alpha-gallium nitride, Mn_{Ga}–As_{N} center, charge 0, spin 2, about C3v symmetry, nucleus: Mn with 3 N at 1.99 to 2.00 Å and 1 As at 2.31 Å, part of the defect and with the most spin / DFT-HSE06 (remark: not checked against measurements) / manganese-55 quadrupolar coupling constant 125 MHz / electric field gradient asymmetry parameter 0.00